First-principles data

TiGeSiO6 [P2, no. 3], -2% (001) biaxial strain; GGA-PBEsol; volume 16.4 Å³/atom